Within r²SCAN, interstitial Ar in PbZrO3 (space group Pbam) (remark: this charge state isn't settled) is found to have a r_min(Ar–O), charge state q = +2 of 2.53 Å, a r_min(Ar–O), charge state q = 0 of 2.55 Å and a r_min(Ar–O), charge state q = -2 of 2.52 Å.